Computed values

TaRuCoGa (F-43m, No. 216), Ta<sub>Ga</sub><sup>0</sup> defect, 32-atom cell, μ<sub>i</sub> = μ<sub>i</sub>(pure element)
functional: r²SCAN+rVV10
remark: doubtful: it includes the strain energy of another functional's geometry
formation energy: 0.58 eV